Calculated properties

formula & space group & case & theory & remark & result & measured \\
\hline
SnAsTe3 & - & Pb substituting for As in a sheet, 1 in 7 & r2SCAN meta-GGA & doubtful: the cells may differ in a second way, such as a distortion that only some of them made, so their differences needn't come from the stated change & lattice constant a 4.193 Å; height between the outermost atoms 7.260 Å; mean distance from the doped site to its 6 nearest neighbours 3.230 Å; change in area per atom 2.958 % & - \\
Rh3CuGa4 & I4/mmm & - & DFT (PBEsol) & - & lattice constant a 4.025 Å; lattice constant c 13.30 Å; density 10.03 g/cm³; mean distance to the nearest neighbour 2.538 Å; shortest distance between two atoms 2.510 Å & - \\
distrontium diphosphate & C2/m, no. 12 & - & r2SCAN meta-GGA & - & lattice constant a 7.167 Å; lattice constant b 9.622 Å; lattice constant c 4.771 Å; β of the conventional cell 99.67 ° & - \\
Pt2BiTe3 & P-3m1, no. 164 & - & r2SCAN meta-GGA & - & lattice constant a 8.166 Å; lattice constant c 5.428 Å & - \\
γ-gallium monoselenide & R3m, no. 160 & - & HSE06+D3 & - & lattice constant a 3.763 Å; lattice constant c 24.68 Å & a = 3.74, c = 23.86 Å (hexagonal, c = 23.86 polytype) \\
4Hb-tantalum(IV) selenide & - & - & r2SCAN+D3(BJ) & - & lattice constant a 3.467 Å; lattice constant c 25.18 Å & a = 3.46, c = 25.188 Å (4Hb) \\
ScMn3Ni8 & P3m1, no. 156 & point defect Cu_Ni (site 1 of 4), 1 in 24 & r2SCAN meta-GGA & - & lattice constant a 4.729 Å; lattice constant c 7.685 Å; mean distance from the doped site to its 6 nearest neighbours 2.370 Å; change in volume per atom 0.263 % & - \\
InGaNAs & Pmc2_1, no. 26 & point defect C_N, 1 in 8 & r2SCAN meta-GGA & - & lattice constant a 3.758 Å; lattice constant b 6.620 Å; lattice constant c 6.028 Å; mean distance from the doped site to its 4 nearest neighbours 2.086 Å; change in volume per atom 0.386 % & - \\
Bi2Ti4O11 & C2/m & Cd substituting for Bi, 1 in 6 & r2SCAN meta-GGA & - & lattice constant a 14.76 Å; lattice constant b 3.757 Å; lattice constant c 10.15 Å; mean distance from the doped site to its 5 nearest neighbours 2.345 Å; change in volume per atom 0.112 % & - \\
Zn3In2Se6 & P3m1, no. 156 & - & r2SCAN+D3(BJ) & - & lattice constant a 4.027 Å; lattice constant c 19.24 Å & - \\
Ba3Sr3Ca & P6_3/m, no. 176 & - & r2SCAN meta-GGA & - & lattice constant a 11.52 Å; lattice constant c 7.106 Å & - \\
ZrTi4Ir & C2/m, no. 12 & - & r2SCAN meta-GGA & - & lattice constant a 9.810 Å; lattice constant b 4.523 Å; lattice constant c 5.583 Å; density 7.612 g/cm³; mean distance to the nearest neighbour 2.660 Å; β of the conventional cell 123.2 ° & - \\
Sc9In3O2 & P-3m1 & - & r2SCAN meta-GGA & - & lattice constant a 6.314 Å; lattice constant c 7.755 Å & - \\
LaZnIn & P63mc & Pb substituting for In, 1 in 8 & r2SCAN meta-GGA & - & lattice constant a 4.784 Å; lattice constant c 7.843 Å; mean distance from the doped site to its 3 nearest neighbours 2.894 Å; change in volume per atom 0.405 % & - \\
Cd2HgZnTe4 & P-42m & In substituting for Zn, 1 in 4 & r2SCAN meta-GGA & - & lattice constant a 6.512 Å; lattice constant c 6.481 Å; mean distance from the doped site to its 4 nearest neighbours 2.891 Å; change in volume per atom 2.514 % & - \\
In3S4 & I4_1/amd, no. 141 & point defect Ga_In (6-fold site), 1 in 12 & DFT (PBEsol) & - & lattice constant a 7.729 Å; lattice constant c 10.89 Å; mean distance from the doped site to its 6 nearest neighbours 2.527 Å; change in volume per atom -1.991 % & - \\